Calculated properties

1. Zn₂SiO₄ phase II, -1% uniaxial strain parallel to [001]: DFT-PBEsol (remark: doubtful) mh* (harmonic average over directions) 2.703 m_0